Formula & Space group & Theory & AFM transition temperature T_N from linear-response J$_{ij}$ [K] \\
\hline
CrBa$_3$O$_5$ & I4/mcm & r2SCAN linear response, Monte Carlo & 7.0 \\